## LuPd (110) (Pm-3m) deposited on RuSi (110) (P213)
r²SCAN+rVV10 results
shortest nearest-neighbor distance across the interface: 2.34 angstrom
interfacial dipole energy: -1.71 eV

## Mo3B2 (201) (P4/mbm) deposited on CoO (100) (Fm-3m)
r²SCAN+rVV10 results
shortest nearest-neighbor distance across the interface: 2.03 angstrom
interfacial dipole energy: 1.05 eV

## Fm-3m Au(100) on P4/nmm ThOS(001)
r²SCAN+rVV10 results
shortest nearest-neighbor distance across the interface: 2.45 angstrom
interfacial dipole energy: 0.315 eV

## NbAs2 (001) (C2/m) deposited on ZnSnF6 (01-12) (R-3)
r²SCAN+rVV10 results
shortest nearest-neighbor distance across the interface: 2.06 angstrom
interfacial dipole energy: -2.03 eV